[PBEsol on rescaled r2SCAN geometries] TaC (space group Fm-3m), V_C–Cl complex (remark: not checked against measurements; the small cell strains the interstitial, raising its energy): base-10 logarithm of the number of vacancies per host atom needed to bind half of the chlorine atoms at 100 °C = -73.9, base-10 logarithm of the number of vacancies per host atom needed to bind half of the chlorine atoms at 400 °C = -40.6, base-10 logarithm of the number of vacancies per host atom needed to bind half of the chlorine atoms at 800 °C = -25.2
[r2SCAN+rVV10 on rescaled r2SCAN geometries] ScAl (space group Pm-3m), V_Al–Cl complex (remark: not checked against measurements): base-10 logarithm of the number of vacancies per host atom needed to bind half of the chlorine atoms at 100 °C = -29.6, base-10 logarithm of the number of vacancies per host atom needed to bind half of the chlorine atoms at 400 °C = -16.8, base-10 logarithm of the number of vacancies per host atom needed to bind half of the chlorine atoms at 800 °C = -10.8
[r2SCAN+rVV10 on rescaled r2SCAN geometries] TiAl3 (space group I4/mmm), Cl trapped at a vacancy of Ti (remark: not checked against measurements): base-10 logarithm of the number of vacancies per host atom needed to bind half of the chlorine atoms at 100 °C = -46.8, base-10 logarithm of the number of vacancies per host atom needed to bind half of the chlorine atoms at 400 °C = -26.4, base-10 logarithm of the number of vacancies per host atom needed to bind half of the chlorine atoms at 800 °C = -17.0
[DFT-r2SCAN] IrAl (space group Pm-3m), V_Ir–Cl complex (remark: not checked against measurements; the real crystal is probably full of vacancies, unlike this ideal one; the small cell strains the interstitial, raising its energy): base-10 logarithm of the number of vacancies per host atom needed to bind half of the chlorine atoms at 100 °C = -63.8, base-10 logarithm of the number of vacancies per host atom needed to bind half of the chlorine atoms at 400 °C = -35.8, base-10 logarithm of the number of vacancies per host atom needed to bind half of the chlorine atoms at 800 °C = -22.8
[PBEsol on rescaled r2SCAN geometries] RuAl (space group Pm-3m), V_Ru–Cl complex (remark: not checked against measurements): base-10 logarithm of the number of vacancies per host atom needed to bind half of the chlorine atoms at 100 °C = -49.9, base-10 logarithm of the number of vacancies per host atom needed to bind half of the chlorine atoms at 400 °C = -28.5, base-10 logarithm of the number of vacancies per host atom needed to bind half of the chlorine atoms at 800 °C = -18.6
[DFT-r2SCAN] ZrN (space group Fm-3m), V_N–Cl complex (remark: not checked against measurements; the small cell strains the interstitial, raising its energy): base-10 logarithm of the number of vacancies per host atom needed to bind half of the chlorine atoms at 100 °C = -74.0, base-10 logarithm of the number of vacancies per host atom needed to bind half of the chlorine atoms at 400 °C = -40.8, base-10 logarithm of the number of vacancies per host atom needed to bind half of the chlorine atoms at 800 °C = -25.4
[DFT-r2SCAN] Cu (space group Fm-3m), Cl–vacancy complex (remark: not checked against measurements; the small cell strains the interstitial, raising its energy): base-10 logarithm of the number of vacancies per host atom needed to bind half of the chlorine atoms at 100 °C = -49.5, base-10 logarithm of the number of vacancies per host atom needed to bind half of the chlorine atoms at 400 °C = -28.0, base-10 logarithm of the number of vacancies per host atom needed to bind half of the chlorine atoms at 800 °C = -18.1
[r2SCAN+rVV10 on rescaled r2SCAN geometries] NiAl (space group Pm-3m), V_Al–Cl complex (remark: not checked against measurements; the small cell strains the interstitial, raising its energy; the lone vacancy reconstructs, with one Ni atom moved from its own site to a site of Al): base-10 logarithm of the number of vacancies per host atom needed to bind half of the chlorine atoms at 100 °C = -54.9, base-10 logarithm of the number of vacancies per host atom needed to bind half of the chlorine atoms at 400 °C = -30.5, base-10 logarithm of the number of vacancies per host atom needed to bind half of the chlorine atoms at 800 °C = -19.3
[RPBE on rescaled r2SCAN geometries] Mo (space group Im-3m), Cl–vacancy complex (remark: not checked against measurements): base-10 logarithm of the number of vacancies per host atom needed to bind half of the chlorine atoms at 100 °C = -78.3, base-10 logarithm of the number of vacancies per host atom needed to bind half of the chlorine atoms at 400 °C = -43.8, base-10 logarithm of the number of vacancies per host atom needed to bind half of the chlorine atoms at 800 °C = -27.8
[DFT-r2SCAN] RuSi (space group Pm-3m), V_Ru–Cl complex (remark: not checked against measurements; the small cell strains the interstitial, raising its energy): base-10 logarithm of the number of vacancies per host atom needed to bind half of the chlorine atoms at 100 °C = -61.9, base-10 logarithm of the number of vacancies per host atom needed to bind half of the chlorine atoms at 400 °C = -35.0, base-10 logarithm of the number of vacancies per host atom needed to bind half of the chlorine atoms at 800 °C = -22.5
[RPBE on rescaled r2SCAN geometries] CuAl2 (space group I4/mcm), V_Al–Cl complex (remark: not checked against measurements): base-10 logarithm of the number of vacancies per host atom needed to bind half of the chlorine atoms at 100 °C = -20.2, base-10 logarithm of the number of vacancies per host atom needed to bind half of the chlorine atoms at 400 °C = -11.6, base-10 logarithm of the number of vacancies per host atom needed to bind half of the chlorine atoms at 800 °C = -7.6
[PBEsol on rescaled r2SCAN geometries] Al3Sc (space group Pm-3m), V_Sc–Cl complex (remark: not checked against measurements): base-10 logarithm of the number of vacancies per host atom needed to bind half of the chlorine atoms at 100 °C = -39.1, base-10 logarithm of the number of vacancies per host atom needed to bind half of the chlorine atoms at 400 °C = -21.5, base-10 logarithm of the number of vacancies per host atom needed to bind half of the chlorine atoms at 800 °C = -13.3
[DFT-r2SCAN] CoAl (space group Pm-3m), Cl trapped at a vacancy of Al (remark: not checked against measurements; run without spin, though r2SCAN would give the crystal moments; the small cell strains the interstitial, raising its energy): base-10 logarithm of the number of vacancies per host atom needed to bind half of the chlorine atoms at 100 °C = -74.9, base-10 logarithm of the number of vacancies per host atom needed to bind half of the chlorine atoms at 400 °C = -41.8, base-10 logarithm of the number of vacancies per host atom needed to bind half of the chlorine atoms at 800 °C = -26.5
[RPBE on rescaled r2SCAN geometries] TaN (space group P-62m), Cl trapped at a vacancy of Ta, the lowest of the inequivalent Ta sites (remark: not checked against measurements; the small cell strains the interstitial, raising its energy; includes the vacancy's move to another kind of site): base-10 logarithm of the number of vacancies per host atom needed to bind half of the chlorine atoms at 100 °C = -45.7, base-10 logarithm of the number of vacancies per host atom needed to bind half of the chlorine atoms at 400 °C = -25.4, base-10 logarithm of the number of vacancies per host atom needed to bind half of the chlorine atoms at 800 °C = -15.9